First-principles data

crystal; symmetry; case; theory; remark; result
clean (110) surface of copper; -; "N atom (in C2H6N; bonded to 2 C, and to 2 Cu of the surface) of the adsorbed product of the step SiMe3(NMe2) → SiMe3* + NMe2*, areal coverage of 0.93 per square nanometer"; r²SCAN+rVV10; the product may have lower forms; "bond length N-C 1.46 Å; shortest bond length N-Cu (to the surface) 1.97 Å; longest bond length N-Cu (to the surface) 1.98 Å; height above the adsorbate-free surface's top heavy atom 1.6 Å"
ordered Hf0.5Zr0.5O2; No. 7; complex formed by a W substitutional on Hf and a Sr substitutional on Hf, polar orthorhombic phase, Hf and Zr in alternate (001) planes, charge +1, spin 1/2, about C1 symmetry, nucleus: Zr with 7 O at 2.02 to 2.33 Å, 2.1 Å from the atom with the most spin; r²SCAN on HSE06 geometries; this charge is never the stable one; "quadrupole coupling eQVzz/h of ⁹¹Zr -18.4 MHz; net spin on the atom (in its Voronoi cell) -0.012 electrons"
free-standing θ-Al2O3(001) slab (C2/m) with 6 cation layers; -; 2 oxygen replaced by NH on each side per 34 Å² cell, 2×1 in-plane supercell, Miller indices from a 11.8×2.9×5.6 Å cell; r²SCAN on r²SCAN+rVV10 geometries; not checked against measurements; energy change from the bare film (per O replaced by NH, taking up NH3 and giving off H2O, negative if favorable) 0.715 eV
amorphous In-Ga-Zn-O (In:Ga:Zn = 3:1:1); -; "Zn atom (bonded to 4 O; 2.73 Å from the defect) at an O vacancy with one H 2.1 Å away (charge -1; as H on metal; the missing O was bonded to 1 In and 3 Zn; the metals nearest to the vacant site are Zn at 1.6 Å, Zn at 1.9 Å, In at 2.0 Å, Zn at 2.7 Å and Zn at 3.3 Å)"; HSE06 on r²SCAN geometries; "such values missed their lab check; a learned potential made the glass; it may ionize in a larger cell; metals trap two of the electrons, and in HSE06 such forms are almost never as stable as charge +1"; quadrupole coupling C_Q of ⁶⁷Zn 27.5 MHz